Relaxed structures from a DFT study of these cases:
- C on Si's site with added F near the interface of SiO2 on the polar faces of 4H-SiC
- C on Si's site near the interface of SiO2 on the polar faces of 4H-SiC

They can include metastable forms and reference structures, such as a clean host or a free molecule. Learned potentials proposed many of the starting structures, and made any amorphous part.

A periodic cell (C92FH8O63Si119, charge +3), relaxed in r2SCAN:
283
Lattice="11.0972 0 0 -0.4268 11.089 0 -0.8096 0.6209 25.9901" pbc="T T T"
C 4.049 4.62 0.495
C 4.918 1.62 0.635
C 3.161 7.608 0.618
C 10.846 0.092 0.749
C 7.954 1.027 0.715
C 0.964 5.284 0.716
C 6.152 6.849 0.695
C 8.271 9.009 0.695
C 2.308 10.541 0.748
C 1.876 2.365 0.751
C 10.007 3.031 0.774
C 7.024 3.872 0.765
C 9.179 6.048 0.814
C 0.178 8.27 0.797
C 5.293 9.802 0.768
Si 2.745 5.839 1.147
Si 3.616 2.884 1.21
Si 7.024 10.309 1.227
Si 6.58 2.155 1.316
Si 5.723 5.112 1.257
Si 7.846 7.307 1.323
Si 4.863 8.071 1.3
Si 1.89 8.801 1.325
Si 9.979 9.483 1.347
Si 4.021 11.029 1.338
Si 1.452 0.642 1.358
Si 0.597 3.562 1.362
Si 8.734 4.292 1.358
Si -0.226 6.567 1.415
Si 9.63 1.343 1.464
C 2.737 5.83 3.126
C 6.579 2.132 3.218
C 3.606 2.883 3.156
C 5.708 5.092 3.176
C 4.86 8.058 3.202
C 1.893 8.786 3.234
C 7.024 10.302 3.171
C 4.022 11.02 3.231
C 1.46 0.653 3.253
C 9.598 1.363 3.311
C 0.609 3.594 3.259
C 8.731 4.329 3.253
C -0.222 6.55 3.287
C 7.868 7.303 3.259
C 9.997 9.506 3.251
Si 6.154 0.413 3.834
Si 3.175 1.165 3.84
Si 8.286 2.589 3.842
Si 5.293 3.365 3.817
Si 2.332 4.111 3.808
Si 7.413 5.543 3.777
Si 4.431 6.327 3.798
Si 9.611 7.793 3.839
Si 6.554 8.583 3.774
Si 3.591 9.296 3.848
Si 0.204 1.878 3.902
Si 10.444 4.827 3.876
Si 1.49 7.057 3.853
Si 0.617 10.016 3.868
Si 8.718 10.732 3.87
C 6.158 0.392 5.741
C 8.279 2.575 5.734
C 5.304 3.37 5.737
C 2.331 4.116 5.734
C 7.419 5.555 5.722
C 4.438 6.334 5.719
C 6.565 8.562 5.723
C 3.178 1.161 5.756
C 0.193 1.885 5.79
C 10.42 4.835 5.788
C 1.465 7.058 5.78
C 9.588 7.792 5.789
C 3.596 9.289 5.756
C 0.61 10.017 5.778
C 8.717 10.731 5.765
Si 7.857 7.304 5.894
Si 8.7 4.293 6.24
Si 5.694 5.1 6.335
Si 1.479 0.66 6.399
Si 9.583 1.365 6.368
Si 6.562 2.11 6.355
Si 3.601 2.881 6.379
Si 0.637 3.611 6.379
Si 2.748 5.83 6.383
Si -0.232 6.556 6.423
Si 4.855 8.05 6.359
Si 1.897 8.793 6.394
Si 10.004 9.534 6.393
Si 7.014 10.28 6.38
Si 4.025 11.014 6.383
C 9.584 1.333 8.248
C 6.55 2.095 8.245
C 8.655 4.096 8.157
C 5.751 5.141 8.228
C 1.482 0.67 8.295
C 3.619 2.893 8.286
C 0.636 3.64 8.263
C 2.774 5.848 8.287
C 4.874 8.077 8.264
C 1.92 8.823 8.288
C 9.999 9.504 8.287
C 7.003 10.291 8.281
C 4.033 11.02 8.286
C -0.155 6.648 8.357
F 7.58 7.622 8.392
C 9.006 5.324 8.535
Si 6.886 3.795 8.844
Si 7.87 0.934 8.93
Si 1.916 2.406 8.942
Si 10.09 2.994 8.864
Si 4.023 4.611 8.94
Si 3.17 7.579 8.942
Si 5.297 9.802 8.946
Si 2.344 10.539 8.936
Si -0.646 11.259 8.929
Si 4.864 1.639 8.956
Si 1.101 5.342 8.96
Si 5.997 6.821 8.968
Si 0.248 8.36 8.956
Si 8.322 9.245 8.993
C 9.712 6.218 9.128
C 9.288 6.186 10.609
C 10.074 3.104 10.704
C 7.014 3.867 10.669
C 7.893 0.944 10.83
C 1.929 2.427 10.84
C 4.069 4.626 10.835
C 6.204 6.847 10.785
C 3.218 7.585 10.84
C 0.231 8.331 10.829
C 8.32 9.092 10.809
C 5.327 9.803 10.839
C 2.351 10.547 10.818
C -0.646 11.294 10.811
C 4.899 1.668 10.875
C 1.097 5.353 10.852
Si 8.774 4.378 11.086
Si 1.498 0.696 11.44
Si 5.799 5.098 11.418
Si 7.934 7.339 11.375
Si 10.056 9.577 11.447
Si 9.603 1.441 11.484
Si 6.623 2.18 11.474
Si 3.622 2.916 11.532
Si 0.632 3.633 11.489
Si 2.804 5.86 11.499
Si -0.161 6.596 11.471
Si 4.918 8.091 11.506
Si 1.935 8.832 11.466
Si 7.023 10.318 11.48
Si 4.039 11.022 11.514
C 8.775 4.397 12.806
C 1.501 0.702 13.285
C 5.847 5.106 13.277
C -0.247 6.562 13.337
C 7.942 7.299 13.258
C 1.91 8.823 13.326
C 10.042 9.589 13.294
C 7.044 10.309 13.346
C 9.606 1.482 13.442
C 6.646 2.207 13.388
C 0.587 3.646 13.423
C 2.816 5.882 13.39
C 4.95 8.076 13.421
C 4.045 11.005 13.421
C 3.608 2.944 13.481
Si 7.665 5.471 13.802
Si 8.38 2.918 13.878
Si 10.225 4.819 13.871
Si 1.464 7.103 13.948
Si 9.627 7.846 13.877
Si 0.648 10.075 13.926
Si 6.19 0.457 13.997
Si 3.187 1.17 13.998
Si 0.252 1.896 14.026
Si 5.375 3.438 13.992
Si 4.587 6.321 13.959
Si 6.692 8.552 13.977
Si 8.75 10.806 13.968
Si 2.269 4.217 14.08
Si 3.587 9.242 14.078
C 8.739 4.437 15.138
H 1.285 7.176 15.39
O 9.555 7.966 15.496
O 6.071 0.462 15.599
O 2.978 1.049 15.619
O 5.554 3.653 15.608
O 4.84 6.183 15.571
O 7.021 8.567 15.595
O 0.691 10.242 15.561
O 8.749 10.538 15.587
O 0.456 1.687 15.674
O 1.991 4.505 15.677
O 3.356 8.95 15.676
H 8.713 4.463 16.225
Si 8.506 9.027 16.17
Si 1.553 0.572 16.268
Si 5.214 4.932 16.559
Si 2.41 5.144 17.131
O 2.462 6.76 17.103
Si 6.247 0.752 17.177
H 10.447 1.816 17.182
Si 3.099 8.257 17.153
O 7.475 1.79 17.312
O 3.892 4.57 17.405
O 6.297 5.302 17.681
O 8.776 8.97 17.727
O 4.909 1.445 17.779
O 4.563 8.181 17.807
O 1.67 0.44 17.858
O 6.116 10.393 17.852
O 10.025 1.52 17.997
O 2.1 9.127 18.074
O 1.511 4.581 18.345
Si 8.614 2.164 18.405
O 8.741 3.787 18.503
O 8.975 6.488 18.695
Si 5.606 9.071 18.654
Si 8.412 7.986 18.962
Si 1.49 10.338 18.97
O 6.8 8.064 19.057
Si 4.58 2.221 19.175
O 3.018 2.613 19.287
Si 5.913 5.048 19.286
O 5.521 3.489 19.414
Si 8.732 5.083 19.483
Si 1.898 3.7 19.672
O 0.071 10.03 19.661
O 8.138 1.471 19.789
H 4.855 5.936 19.756
O 4.88 9.579 19.986
O 0.55 2.982 20.214
O 7.264 5.237 20.153
O 2.52 10.671 20.191
O 4.979 1.178 20.334
O 9.067 8.586 20.295
O 9.837 4.87 20.633
Si 4.072 10.772 20.689
Si -1.001 9.709 20.827
O 2.442 4.662 20.888
Si 8.667 1.179 21.284
Si -0.502 3.599 21.296
O 9.249 10.998 21.315
O 9.524 2.485 21.736
O 1.047 6.713 21.752
O -0.227 9.052 22.094
O 7.361 0.935 22.237
Si 1.645 5.261 22.17
O 4.528 10.653 22.243
O 0.411 4.228 22.507
Si 0.184 7.65 22.747
Si 5.629 11.517 23.07
O 9.955 6.807 23.202
O 2.524 5.535 23.51
O 5.224 1.557 23.849
O 8.817 4.461 24.102
O 1.12 7.911 24.06
O 4.088 3.69 24.217
O 9.767 2.021 24.313
O 5.087 5.967 24.322
O 3.932 8.161 24.27
O 6.681 8.225 24.274
O 2.399 10.104 24.334
O 8.712 10.35 24.332
O 6.159 10.646 24.324
O -0.004 11.213 24.324
O 2.605 1.575 24.363
Si 9.587 5.875 24.454
Si 3.669 5.17 24.583
Si 4.061 2.192 24.729
Si 2.432 8.545 24.745
Si 5.32 7.497 24.799
Si 7.315 9.652 24.815
Si 1.495 11.302 24.882
Si 9.63 11.609 24.861
Si 8.793 3.112 25.02
O 7.441 2.131 25.317
O -0.102 5.639 25.284
O 8.558 6.765 25.363
H 0.983 2.998 25.645
H 6.247 4.482 25.659
H -0.645 8.84 25.691
H 4.446 10.435 25.664

A periodic cell (C92FH8O63Si119, charge +3), relaxed in r2SCAN:
283
Lattice="11.0972 0 0 -0.4268 11.089 0 -0.8096 0.6209 25.9901" pbc="T T T"
C 4.054 4.617 0.477
C 4.922 1.619 0.623
C 3.169 7.609 0.602
C 10.85 0.096 0.731
C 7.958 1.024 0.707
C 1.884 2.361 0.73
C 7.022 3.868 0.741
C 0.97 5.284 0.708
C 6.15 6.846 0.669
C 8.274 9.01 0.672
C 2.315 10.544 0.731
C 10.011 3.03 0.757
C 9.179 6.05 0.796
C 0.181 8.27 0.793
C 5.3 9.8 0.76
Si 2.756 5.837 1.122
Si 3.622 2.882 1.196
Si 5.727 5.112 1.245
Si 7.031 10.305 1.227
Si 1.456 0.642 1.342
Si 6.585 2.153 1.307
Si 0.603 3.554 1.334
Si 8.728 4.29 1.332
Si 7.842 7.307 1.3
Si 4.873 8.069 1.294
Si 1.899 8.806 1.3
Si 9.977 9.489 1.329
Si 4.029 11.028 1.327
Si -0.228 6.567 1.407
Si 9.632 1.343 1.456
C 3.611 2.88 3.143
C 2.752 5.821 3.099
C 1.465 0.65 3.24
C 6.582 2.128 3.206
C 0.621 3.581 3.231
C 8.717 4.328 3.219
C 5.715 5.089 3.159
C 7.857 7.301 3.195
C 4.87 8.054 3.193
C 1.905 8.797 3.207
C 9.997 9.514 3.228
C 7.031 10.294 3.167
C 4.029 11.019 3.222
C 9.6 1.367 3.305
C -0.226 6.553 3.313
Si 6.166 0.407 3.83
Si 3.181 1.161 3.829
Si 8.283 2.596 3.84
Si 5.301 3.364 3.808
Si 2.34 4.105 3.787
Si 10.425 4.777 3.803
Si 7.416 5.57 3.789
Si 4.448 6.323 3.789
Si 1.539 7.069 3.782
Si 9.54 7.819 3.803
Si 6.576 8.56 3.795
Si 3.608 9.294 3.837
Si 0.617 10.014 3.848
Si 0.206 1.872 3.891
Si 8.718 10.736 3.869
C 6.17 0.386 5.739
C 3.18 1.155 5.749
C 8.283 2.594 5.729
C 5.303 3.357 5.726
C 2.335 4.113 5.721
C 10.418 4.809 5.725
C 7.415 5.569 5.679
C 4.44 6.327 5.713
C 1.504 7.067 5.728
C 9.559 7.805 5.728
C 6.581 8.545 5.708
C 3.601 9.284 5.748
C 0.196 1.893 5.786
Si -0.238 6.558 5.812
C 0.618 10.017 5.763
C 8.729 10.73 5.771
Si 8.676 4.326 6.272
Si 5.71 5.086 6.331
Si 7.834 7.288 6.278
Si 1.48 0.664 6.386
Si 9.573 1.381 6.361
Si 6.573 2.106 6.352
Si 3.607 2.872 6.37
Si 0.642 3.624 6.354
Si 2.763 5.818 6.366
Si 4.879 8.049 6.353
Si 1.906 8.804 6.373
Si 10.019 9.518 6.377
Si 7.017 10.247 6.378
Si 4.037 11.009 6.374
C 8.606 4.376 8.13
C 7.843 7.183 8.145
C 9.566 1.404 8.246
C 6.567 2.079 8.248
C 5.698 5.086 8.233
C 1.468 0.674 8.29
C 3.597 2.876 8.283
C 0.608 3.693 8.254
C 2.768 5.847 8.285
C 4.891 8.051 8.262
C 1.931 8.805 8.283
C 10.025 9.468 8.284
C 7.042 10.211 8.284
C 4.045 11.006 8.281
F 0.167 6.705 8.435
C 8.61 5.868 8.539
Si 9.996 3.149 8.832
Si 6.934 3.81 8.81
Si 7.873 0.882 8.915
Si 4.874 1.633 8.941
Si 1.901 2.404 8.936
Si 4.04 4.587 8.928
Si 6.138 6.799 8.885
Si 3.216 7.572 8.941
Si 8.311 8.945 8.913
Si 5.321 9.767 8.929
Si 2.355 10.548 8.927
Si -0.67 11.275 8.917
Si 1.193 5.271 9.01
Si 0.29 8.456 9.001
C 9.101 6.05 9.71
C 10.056 3.111 10.702
C 6.996 3.851 10.674
C 7.888 0.917 10.827
C 1.907 2.425 10.838
C 4.055 4.614 10.837
C 6.198 6.827 10.799
C 3.218 7.577 10.845
C 0.236 8.322 10.834
C 8.313 9.02 10.821
C 5.325 9.787 10.836
C 2.348 10.543 10.813
C -0.662 11.277 10.806
C 4.887 1.659 10.872
C 1.075 5.36 10.862
C 9.26 6.238 10.991
Si 8.708 4.253 11.165
Si 1.485 0.685 11.433
Si 5.787 5.095 11.419
Si 10.018 9.559 11.447
Si 9.591 1.42 11.471
Si 6.61 2.152 11.468
Si 3.611 2.906 11.529
Si 0.61 3.622 11.501
Si 2.817 5.86 11.511
Si 4.925 8.075 11.504
Si 1.954 8.832 11.473
Si 7.029 10.283 11.469
Si 4.043 11.01 11.507
Si -0.113 6.626 11.573
Si 7.82 7.364 11.551
C 8.771 4.394 12.869
C 1.494 0.693 13.279
C 5.839 5.091 13.29
C 1.907 8.82 13.33
C 10.034 9.575 13.302
C 9.603 1.472 13.438
C 6.641 2.196 13.391
C 0.581 3.642 13.43
C 2.813 5.878 13.4
C -0.225 6.568 13.426
C 7.906 7.297 13.4
C 4.943 8.072 13.441
C 7.039 10.295 13.354
C 4.041 10.999 13.419
C 3.598 2.935 13.482
Si 8.373 2.887 13.913
Si 10.23 4.81 13.921
Si 7.642 5.454 13.868
Si 9.62 7.851 13.944
Si 0.641 10.07 13.926
Si 6.186 0.448 14.001
Si 3.181 1.16 13.995
Si 0.248 1.885 14.024
Si 5.365 3.425 13.995
Si 4.587 6.313 13.971
Si 1.487 7.11 13.999
Si 8.743 10.8 13.972
Si 2.267 4.211 14.086
Si 6.666 8.568 14.056
Si 3.584 9.241 14.085
C 8.735 4.408 15.184
H 1.354 7.213 15.439
O 6.067 0.458 15.604
O 2.972 1.039 15.616
O 5.546 3.637 15.613
O 4.837 6.17 15.584
O 9.549 8.001 15.558
O 0.683 10.238 15.56
O 8.753 10.566 15.596
O 0.455 1.685 15.67
O 1.977 4.517 15.68
O 6.996 8.63 15.672
O 3.347 8.952 15.683
Si 8.498 9.072 16.217
Si 1.548 0.567 16.268
H 8.704 4.418 16.271
Si 5.205 4.912 16.567
Si 2.404 5.139 17.141
O 2.477 6.754 17.133
Si 6.24 0.77 17.18
H 10.447 1.842 17.171
Si 3.101 8.258 17.164
O 7.473 1.804 17.306
O 3.88 4.546 17.405
O 6.286 5.287 17.689
O 4.904 1.48 17.767
O 4.571 8.193 17.8
O 8.774 9.022 17.773
O 1.661 0.435 17.858
O 6.101 10.422 17.88
O 10.025 1.543 17.985
O 2.099 9.127 18.082
O 1.497 4.575 18.344
Si 8.612 2.177 18.4
O 8.733 3.802 18.505
O 8.962 6.51 18.699
Si 5.598 9.085 18.663
Si 8.405 8.009 18.986
Si 1.479 10.337 18.974
O 6.794 8.082 19.069
Si 4.567 2.229 19.176
O 3.001 2.606 19.288
Si 5.902 5.053 19.298
O 5.497 3.499 19.443
Si 8.724 5.101 19.484
Si 1.885 3.695 19.674
O 0.057 10.024 19.655
O 8.141 1.473 19.779
H 4.849 5.953 19.754
O 4.85 9.568 19.992
O 0.534 2.985 20.215
O 7.258 5.247 20.157
O 2.5 10.678 20.199
O 4.973 1.17 20.316
O 9.054 8.592 20.329
O 9.835 4.889 20.628
Si 4.055 10.773 20.69
Si -1.004 9.717 20.837
O 2.435 4.66 20.882
Si 8.663 1.188 21.278
Si -0.514 3.613 21.295
O 9.258 11.017 21.316
O 9.502 2.507 21.728
O 1.052 6.722 21.739
O -0.217 9.063 22.097
O 7.354 0.936 22.22
Si 1.642 5.268 22.163
O 4.515 10.663 22.241
O 0.404 4.24 22.503
Si 0.191 7.655 22.74
Si 5.627 11.52 23.062
O 9.964 6.806 23.187
O 2.523 5.537 23.5
O 5.233 1.564 23.844
O 8.819 4.466 24.095
O 1.125 7.91 24.053
O 4.087 3.69 24.197
O 3.936 8.163 24.243
O 2.611 1.575 24.345
O 9.772 2.025 24.293
O 5.088 5.968 24.297
O 6.687 8.223 24.258
O 2.401 10.105 24.317
O 8.714 10.355 24.311
O 6.159 10.64 24.305
O 0 11.215 24.31
Si 9.596 5.877 24.442
Si 3.674 5.17 24.568
Si 4.065 2.195 24.719
Si 2.441 8.546 24.73
Si 5.322 7.497 24.779
Si 7.318 9.653 24.799
Si 9.632 11.613 24.844
Si 1.5 11.304 24.866
Si 8.797 3.11 25.008
O 7.451 2.122 25.306
O -0.095 5.64 25.275
O 8.587 6.786 25.351
H 0.997 2.988 25.623
H 6.237 4.472 25.636
H -0.648 8.823 25.687
H 4.457 10.433 25.656

A periodic cell (C92FH8O63Si119, charge +2, net moment 1 μB), relaxed in r2SCAN:
283
Lattice="11.0972 0 0 -0.4268 11.089 0 -0.8096 0.6209 25.9901" pbc="T T T"
C 4.05 4.594 0.509
C 4.92 1.585 0.637
C 3.167 7.578 0.636
C 7.958 0.992 0.722
C 1.888 2.324 0.736
C 0.966 5.255 0.717
C 6.152 6.818 0.699
C 8.273 8.98 0.695
C 10.85 0.058 0.751
C 10.01 2.999 0.765
C 7.017 3.839 0.756
C 9.177 6.018 0.8
C 0.181 8.24 0.804
C 5.301 9.768 0.782
C 2.314 10.501 0.761
Si 3.621 2.851 1.215
Si 2.744 5.811 1.166
Si 6.583 2.122 1.318
Si 0.608 3.522 1.34
Si 8.724 4.263 1.348
Si 5.729 5.085 1.278
Si 7.848 7.275 1.335
Si 4.875 8.039 1.329
Si 1.891 8.761 1.349
Si 7.032 10.271 1.257
Si 1.458 0.607 1.361
Si -0.232 6.537 1.418
Si 9.979 9.449 1.362
Si 4.028 10.993 1.35
Si 9.634 1.311 1.466
C 2.733 5.804 3.147
C 6.58 2.095 3.211
C 3.617 2.851 3.154
C 0.629 3.546 3.222
C 8.716 4.296 3.228
C 5.718 5.069 3.191
C 7.868 7.273 3.231
C 4.875 8.028 3.226
C 7.032 10.259 3.195
C 4.028 10.983 3.24
C 1.47 0.614 3.254
C 9.606 1.329 3.309
C -0.24 6.515 3.284
C 1.893 8.74 3.262
C 9.999 9.466 3.26
Si 6.165 0.377 3.844
Si 3.185 1.133 3.841
Si 8.287 2.559 3.832
Si 5.308 3.342 3.82
Si 2.341 4.078 3.798
Si 10.441 4.763 3.804
Si 7.43 5.549 3.828
Si 4.437 6.301 3.818
Si 6.59 8.521 3.84
Si 0.213 1.843 3.89
Si 1.457 7.009 3.885
Si 9.568 7.752 3.872
Si 3.598 9.257 3.866
Si 0.616 9.978 3.875
Si 8.726 10.697 3.884
C 6.166 0.367 5.749
C 8.28 2.526 5.709
C 5.32 3.349 5.734
C 2.35 4.088 5.724
C 10.418 4.703 5.656
C 7.446 5.544 5.739
C 4.435 6.317 5.736
C 3.192 1.141 5.756
C 0.211 1.85 5.781
C 9.552 7.764 5.788
C 6.593 8.516 5.771
C 3.588 9.256 5.773
C 0.621 9.993 5.784
C 8.735 10.698 5.78
C 1.379 6.99 5.866
Si 8.71 4.234 6.239
Si 0.657 3.58 6.329
Si 5.728 5.086 6.343
Si 10.645 6.378 6.334
Si 1.496 0.638 6.39
Si 9.59 1.342 6.356
Si 6.583 2.092 6.352
Si 3.627 2.864 6.37
Si 2.745 5.805 6.387
Si 7.861 7.271 6.401
Si 4.879 8.039 6.375
Si 1.882 8.757 6.405
Si 10.023 9.487 6.393
Si 7.022 10.244 6.393
Si 4.038 10.992 6.383
C 8.85 4.281 8.107
C 9.484 5.643 8.062
C 9.615 1.367 8.24
C 6.632 2.153 8.242
C 0.687 3.663 8.233
C 5.784 5.145 8.237
C 1.512 0.69 8.292
C 3.659 2.9 8.281
C 2.826 5.849 8.3
C 4.913 8.087 8.28
C 1.976 8.864 8.305
C 10.049 9.506 8.298
C 7.041 10.301 8.293
C 4.084 11.052 8.289
C 7.904 7.371 8.369
F 0.368 6.849 8.613
Si 10.11 3.068 8.824
Si 7.05 3.889 8.802
Si 7.904 0.943 8.916
Si 4.934 1.681 8.94
Si 1.968 2.412 8.928
Si 4.108 4.612 8.93
Si 6.148 6.862 8.944
Si 5.338 9.814 8.941
Si 2.402 10.588 8.934
Si -0.622 11.288 8.919
Si 1.263 5.234 9.013
C 8.876 6.473 9.027
Si 3.232 7.599 8.952
Si 0.338 8.552 9.034
Si 8.315 9.125 8.972
C 9.094 6.271 10.479
C 10.079 3.144 10.68
C 7.014 3.904 10.654
C 7.902 0.976 10.825
C 1.936 2.455 10.832
C 4.066 4.649 10.834
C 1.07 5.377 10.836
C 6.16 6.882 10.816
C 0.223 8.386 10.84
C 8.315 9.127 10.839
C 5.332 9.83 10.845
C 2.361 10.578 10.821
C -0.64 11.328 10.806
C 4.912 1.698 10.868
C 3.207 7.614 10.851
Si 8.757 4.416 11.022
Si 1.502 0.725 11.435
Si 6.634 2.219 11.449
Si 5.797 5.136 11.408
Si -0.249 6.632 11.353
Si 7.858 7.396 11.421
Si 9.606 1.478 11.459
Si 3.632 2.942 11.522
Si 0.623 3.647 11.481
Si 2.806 5.891 11.495
Si 4.912 8.119 11.507
Si 1.943 8.867 11.476
Si 10.025 9.626 11.454
Si 7.032 10.351 11.476
Si 4.053 11.054 11.508
C 8.777 4.462 12.755
C -0.287 6.603 13.243
C 1.498 0.736 13.284
C 5.84 5.135 13.276
C 7.916 7.341 13.291
C 1.902 8.858 13.33
C 10.036 9.632 13.299
C 9.606 1.523 13.427
C 6.649 2.247 13.372
C 0.584 3.682 13.411
C 2.802 5.911 13.381
C 4.937 8.114 13.436
C 7.038 10.348 13.354
C 4.043 11.04 13.421
C 3.607 2.973 13.476
Si 8.382 2.964 13.832
Si 10.218 4.862 13.826
Si 7.657 5.508 13.784
Si 1.43 7.127 13.896
Si 9.609 7.886 13.859
Si 0.639 10.111 13.925
Si 6.191 0.499 13.988
Si 3.185 1.203 13.995
Si 0.247 1.931 14.019
Si 5.375 3.47 13.983
Si 4.581 6.354 13.954
Si 6.677 8.596 13.996
Si 8.742 10.849 13.967
Si 2.268 4.244 14.068
Si 3.58 9.278 14.08
C 8.743 4.472 15.095
H 1.198 7.158 15.336
O 9.562 7.997 15.484
O 6.067 0.514 15.592
O 2.971 1.084 15.619
O 5.547 3.677 15.606
O 4.829 6.209 15.57
O 7.019 8.614 15.615
O 0.686 10.275 15.561
O 8.756 10.576 15.589
O 0.45 1.72 15.669
O 1.993 4.519 15.67
O 3.338 8.994 15.68
H 8.718 4.481 16.182
Si 8.517 9.061 16.164
Si 1.547 0.605 16.265
Si 5.207 4.957 16.552
Si 2.403 5.171 17.117
O 2.442 6.788 17.069
Si 3.082 8.283 17.144
Si 6.238 0.785 17.17
H 10.426 1.832 17.156
O 7.466 1.819 17.325
O 3.886 4.608 17.406
O 6.293 5.322 17.677
O 8.793 8.992 17.722
O 4.899 1.476 17.775
O 4.546 8.202 17.802
O 6.1 10.421 17.837
O 1.661 0.459 17.857
O 10.021 1.545 17.985
O 2.084 9.141 18.079
O 1.507 4.617 18.338
Si 8.613 2.182 18.411
O 8.738 3.805 18.516
Si 5.596 9.096 18.637
O 8.97 6.51 18.698
Si 8.41 8.012 18.953
O 6.796 8.092 19.031
Si 1.481 10.358 18.97
Si 4.568 2.247 19.171
O 3.004 2.636 19.274
Si 5.904 5.073 19.28
O 5.504 3.517 19.417
Si 8.725 5.106 19.49
Si 1.89 3.728 19.663
H 4.85 5.968 19.747
O 0.068 10.046 19.671
O 8.149 1.475 19.792
O 4.877 9.605 19.972
O 0.537 3.015 20.197
O 7.253 5.263 20.151
O 2.517 10.693 20.186
O 4.969 1.203 20.329
O 9.051 8.612 20.292
O 9.825 4.894 20.644
Si 4.07 10.794 20.685
Si -1.003 9.716 20.838
O 2.444 4.675 20.885
Si 8.67 1.188 21.292
Si -0.507 3.62 21.296
O 9.258 11.011 21.329
O 9.522 2.502 21.731
O 1.054 6.718 21.756
O -0.236 9.038 22.096
O 7.361 0.942 22.235
Si 1.653 5.268 22.177
O 4.529 10.668 22.233
O 0.417 4.233 22.503
Si 0.181 7.639 22.76
Si 5.634 11.515 23.078
O 9.958 6.78 23.197
O 2.53 5.534 23.515
O 5.232 1.557 23.853
O 8.834 4.425 24.094
O 1.112 7.899 24.071
O 4.045 3.662 24.217
O 9.772 1.982 24.305
O 5.087 5.934 24.325
O 3.925 8.118 24.274
O 6.67 8.203 24.278
O 2.409 10.069 24.344
O 8.71 10.321 24.328
O 6.161 10.622 24.31
O 0.001 11.172 24.332
O 2.611 1.527 24.364
Si 9.592 5.846 24.453
Si 3.665 5.149 24.6
Si 4.055 2.166 24.739
Si 5.318 7.464 24.814
Si 2.434 8.512 24.766
Si 7.311 9.628 24.823
Si 1.5 11.26 24.898
Si 9.633 11.572 24.868
Si 8.801 3.075 25.021
O 7.453 2.087 25.316
O -0.094 5.625 25.277
O 8.556 6.736 25.348
H 1.01 2.943 25.629
H 6.225 4.451 25.65
H -0.636 8.819 25.698
H 4.46 10.397 25.679
